crystal	space group	system	theory	result
Ca<sub>4</sub>SnO<sub>5</sub>	I4/m, No. 87	-	the Bethe-Salpeter equation (on r²SCAN's bands)	E<sub>b</sub>^BSE (lowest singlet exciton) 0.483 eV; splitting between the lowest singlet and the lowest bright exciton 0.000 meV; energy of the first non-dark singlet exciton relative to the lowest singlet 0.000 meV; total oscillator strength density of the lowest-lying bright exciton 4.67 per nm³; f<sub>osc</sub> (first bright exciton, optimal polarization) 14.0 per nm³; ΔE<sub>ST</sub> 239.7 meV
FeSeS	Pmn21	-	r²SCAN+rVV10, at 300 K with vibrations	r2SCAN volume at 300 K including vibrational effects 14.95 Å3/atom
Hf<sub>2</sub>TiB<sub>4</sub>N	R-3m, No. 166	-	r²SCAN	formation energy per atom -1.26 eV per atom
K<sub>2</sub>GaAlO<sub>4</sub>	Pbca, No. 61	temperature: 300	Boltzmann equation in r²SCAN	mean ratio of phonon line width to phonon frequency at 300 K (DFT-BTE, r2SCAN) 5.96 %; fraction of the phonon thermal conductivity carried by interband tunneling at 300 K (r2SCAN BTE) 54.36 %